Simulation summary

Compound, Space group, Method, Result
orthorhombic SnCdLi2S4, Pmn2_1, r²SCAN, 1D u_rms(Li) at 298 K 0.149 Å; 1D u_rms(Cd) at 298 K 0.134 Å; 1D u_rms(Sn) at 298 K 0.109 Å; 1D u_rms(S) at 298 K 0.121 Å
orthorhombic BaMo2O11Se2, Cmc2_1, r²SCAN, 1D u_rms(Ba) at 298 K 0.109 Å; 1D u_rms(Mo) at 298 K 0.093 Å; 1D u_rms(Se) at 298 K 0.096 Å; 1D u_rms(O) at 298 K 0.132 Å